{"compound": "Ba4O3", "space_group": "R-3m", "method": "r2SCAN, for the best-conducting or the mean polarisation", "energy of the lowest plasmon for the best-conducting or the mean polarisation [eV]": 1.96}
{"compound": "Sc3N2", "space_group": "P-3m1", "method": "r2SCAN+D4", "volume [Å³ per atom]": 14.0}
{"compound": "TiSn₂O₄", "space_group": "P4₂/mbc", "method": "r2SCAN", "density [g/cm³]": 5.37, "energy above competing phases [meV/atom]": 18, "cohesive energy [eV/atom]": 5.40}
{"compound": "Co₈Pt", "space_group": "P3̄1m", "method": "r2SCAN", "magnetic moment [μB per atom]": 1.71}